Simulation summary

| Crystal | Space group | Theory | Result |
|---|---|---|---|
| BaN2 (barium pernitride) | C2/c | r2SCAN+D3 | D_calc 5.03 g/cm³; signed distance to the hull of all other phases (positive above) -231 meV atom⁻¹; electronic density of states at the Fermi level N(EF) 0.47 per eV per atom |
| PdIBr | P21 | a calculation of effective masses (r2SCAN on HSE06+D3's structure, without spin-orbit coupling) | avg. mh* 1.27 m₀; electron DOS mass 0.64 m₀; smallest principal value of the conduction-band effective mass tensor 0.28 m₀; electron effective mass in the heaviest direction 0.66 m₀; CB to CB+1 separation ΔE at the CBM k-point 0.59 eV; hole density-of-states effective mass 1.64 m₀ |
| Sc3Re2Ga3 | P63/mcm | PBE | D_calc 8.52 g/cm³; signed distance to the hull of all other phases (positive above) 98 meV atom⁻¹; cohesive energy per atom 4.90 eV/atom; electronic density of states at the Fermi level N(EF) 0.58 per eV per atom |
| NbNi2Si2 | I4/mmm | PBE | calculated band-gap energy 0.00 eV |